LAK on r2SCAN geometries gives a Ga atom (bonded to 5 O; 3.73 Å from the defect) at an O vacancy (charge 0; the missing O was bonded to 1 Ga and 2 Zn; nearest metals Ga at 1.5 Å, Zn at 1.7 Å, Zn at 1.9 Å, Ga at 2.7 Å and Ga at 2.7 Å) in amorphous InGaZnO4 (cooled at 270 K/ps) (remark: such values missed their lab check; a learned potential made the glass; includes a lasting rearrangement of the glass) a quadrupole coupling C_Q of ⁷¹Ga of 20.4 MHz. ωB97M-V//r2SCAN+rVV10 gives the reaction O-H* + Ru(dmbd)(CO)3 → O-Ru(CO)3(dmbd·H)* (Ru(dmbd)(CO)3 = tricarbonyl(2,3-dimethylbutadiene)ruthenium) at a full inhibitor layer of butylphosphonic acid (bound by BuPO3H2 + OH* → PC4H10O3* + H2O; 3.4 per nm²), less one molecule per cell, on amorphous SiO2 with 4.1 OH/nm² (slab cell with a surface area of 1.45 nm²) (remark: not checked against measurements; an unconfirmed saddle; one patch of a glass that a learned potential made; the slab has a lower form) a transition-state energy (relative to the separated reactants) of 1.00 eV and an activation barrier (from the adsorbed state) of 1.93 eV.